DFT results

Ni0.75Cu0.25WO4 [P2/c], statistically disordered mixed crystal; r2SCAN+U; mean absolute spin magnetic moment within Cu atomic spheres 0.70 μB; mean absolute spin magnetic moment within Ni atomic spheres 1.70 μB
Cu3Ga3Te4Se2 [C2], missing Cu atom (v_Cu), Wyckoff position 4c at (0.04, 0, 0.29), growth conditions giving the defect its lowest formation energy; r2SCAN+rVV10 with HSE06 band edges; defect formation energy at mid-gap -0.28 eV
Ca3In2As4 [Pnnm], missing Ca atom (v_Ca), at (0.28, 0.2, 0), Wyckoff 4g, synthesis conditions most conducive to this defect; r2SCAN+rVV10 with HSE06 band edges; defect formation energy at mid-gap 0.98 eV
Mn2Ga2S5 [P-3m1], (0001) surface, ending in S over Ga, from the bulk band edges; hybrid DFT (HSE06); electron affinity (EA) 3.62 eV